First-principles data

Q: What does ωB97M-V//ωB97X-D3(BJ) give for gaseous CFBr3 (name: tribromofluoromethane)?
A: The energy change on relaxation and rearrangement of the cation after vertical ionization is -0.31 eV and the energy change on structural relaxation of the anion after vertical electron attachment is -1.02 eV.

Q: What does HSE06 + one-dimensional multiphonon theory give for F_O in o-HfO2 (Pca21) (3-fold Hf-coordinated O site, mean distance 2.10 Å, total magnetic moment 0 μB for q = +1 and 1 μB for q = 0) (remark: one charge is never the lowest (negative U); from an extrapolated curve; near or past the s-wave limit, so it only shows fast capture; such values missed their lab check badly, and real capture can be far faster)?
A: The direct non-radiative multiphonon capture cross-section for electrons at 300 K, defect initially in charge state +1 is 1.3e-14 cm², the direct non-radiative multiphonon capture cross-section for electrons at 150 K, defect initially in charge state +1 is 1e-14 cm², the direct non-radiative multiphonon capture cross-section for electrons at 450 K, defect initially in charge state +1 is 1.4e-14 cm², the direct multiphonon rate coefficient for electron capture at T = 300 K into the defect with initial charge q = +1 is 1.1e-07 cm³/s and the thermal activation energy of σn near 300 K, electron capture at q = +1 is 0.01 eV.

Task: estimate the HSE06 (relaxed in HSE06) + transition-state theory with r2SCAN prefactors result for one H atom captured in an O vacancy in a-InGaZnO_x (In:Ga:Zn = 1:4:1) (per-site values, averaged) (remark: a learned potential made the glass; not checked against measurements).
Answer: log₁₀ Γ (Γ in s⁻¹), minimum-barrier H hop between metal sites, charge +1, T = 100 °C -13.5, log₁₀ Γ (Γ in s⁻¹), minimum-barrier H hop between metal sites, charge +1, T = 250 °C -5.8 and log₁₀ Γ (Γ in s⁻¹), minimum-barrier H hop between metal sites, charge +1, T = 400 °C -1.5

Task: estimate the PBEsol on HSE06 geometries result for Ag_Zn in zincite (ZnO) (charge +1, spin 1, about Cs symmetry, nucleus: Zn with 4 O at 1.95 to 2.03 Å, 3.24 Å from the atom with the most spin).
Answer: ⁶⁷Zn quadrupolar coupling constant CQ 11.5 MHz and net unpaired spin inside the atomic Voronoi polyhedron 0.009 electrons

Task: estimate the ωB97M-V//ωB97X-D3(BJ) result for gaseous ZnBr2 (name: zinc dibromide).
Answer: Br 4p character of the orbital vacated on vertical ionization 98 % and RMS radius of the orbital vacated by vertical ionization 2.5 angstrom

Q: What does HISS give for an O vacancy holding one H in amorphous Ga-Zn oxide (Ga:Zn = 2:1) (remark: a learned potential made the glass; not checked against measurements; leaves out levels buried in the valence band; some of its traps are shallow in r2SCAN, and may ionise in a larger cell)?
A: The standard deviation over sites of the occupied Kohn-Sham defect level, charge -1 is 0.42 eV.

Q: What does r2SCAN meta-GGA give for the H_i–Zr_Al complex in sapphire (Al2O3) (charge 0, C3 symmetry, atom: the defect's H, with 1 Zr, 1 Al and 3 O as neighbours)?
A: The Einstein wavenumber ν̃_E in the stiffest direction with the remaining atoms held fixed is 2292 cm^-1, the second-highest vibrational wavenumber from the single-atom partial Hessian (all other atoms frozen) is 1175 cm^-1 and the lowest principal Einstein frequency of the atom with the rest of the lattice held fixed is 1171 cm^-1.

Q: What does r2SCAN + dilute-defect thermodynamics give for the ruthenium silicide Ru2Si (Pnma) (Si-rich by 0.2 at.%) (remark: this method missed its lab check on diffusion in compounds)?
A: The effective Arrhenius activation energy at 300 °C for vacancy-mechanism diffusion along [010] via V_Ru, vacancy formation included is 2.64 eV, the effective Arrhenius activation energy at 300 °C for vacancy-mechanism diffusion along [010] via V_Si, vacancy formation included is 5.00 eV and the Ea^eff (Ru_i, b axis, 300 °C), formation + migration is 4.92 eV.

Task: estimate the HSE06 (partly with r2SCAN force constants) + T-matrix and Boltzmann transport result for Te_Ge in diamond-cubic Ge (charge state +2, free-carrier scattering neglected, defect concentration 1 × 10²⁰ cm⁻³) (remark: the same calculation in r2SCAN missed its lab check on dopants that give free carriers; from a small supercell, whose images affect the defect strongly).
Answer: avg. phonon-defect scattering rate (ΔM only, f = 0.5 THz) 0.0062 ns⁻¹, avg. phonon-defect scattering rate (ΔM only, f = 1 THz) 0.12 ns⁻¹, avg. phonon-defect scattering rate (ΔM only, f = 1.5 THz) 1.1 ns⁻¹, avg. phonon-defect scattering rate (ΔM only, f = 2 THz) 12 ns⁻¹, avg. phonon-defect scattering rate (ΔM only, f = 3 THz) 10 ns⁻¹ and avg. phonon-defect scattering rate (ΔM only, f = 4 THz) 4.2 ns⁻¹

Task: estimate the r2SCAN+rVV10 result for Bi adsorbed on free-standing single-layer GaS (remark: not checked against measurements).
Answer: E^f[X^0] with μ_Bi fixed at bulk elemental Bi 2.34 eV

Q: What does HSE06 hybrid DFT give for one added water molecule (whole or as two hydroxyls) in amorphous In-Zn oxide (In:Zn = 1:2) (at a site beside a void where it rests at charge 0 as two hydroxyls, with O bonded to Zn at 1.96 Å, Zn at 1.99 Å, In at 2.21 Å, and O bonded to Zn at 1.95 Å, Zn at 2.11 Å, Fermi level at the conduction band minimum, against water vapour) (remark: a learned potential made the glass; not checked against measurements, and a related check on crystals missed; without dispersion; one site in one model)?
A: The E_f (q = 0) is -0.66 eV.

Q: What does optB88-vdW//rev-vdW-DF2 give for MoSi2-type Ti2Zn (I4/mmm) (remark: not checked against measurements)?
A: The E_f is -0.16 eV per atom.